First-principles data

LAK ΔSCF on r2SCAN geometries run on low-density a-InGaZnO4 model with ρ = 4.75 g·cm⁻³, In atom (neighbours O at 2.13, 2.14, 2.14, 2.23 and 2.29 Å; H at 1.90 Å; nearest metal Zn at 2.99 Å; 1.9 Å from the defect) at interstitial H (charge -1; as H on metal; nearest metals In at 1.9 Å, In at 1.9 Å, Ga at 3.2 Å, Ga at 3.2 Å and Zn at 3.3 Å) (remark: not checked against measurements; a learned potential made the glass; usually not the lowest form at this charge; includes a lasting rearrangement of the glass; without the cell's charged background, about 0.2 eV higher per unit of positive charge) finished: core-level In 3d binding-energy shift (relative to its element's mean in the defect-free film) = -0.30 eV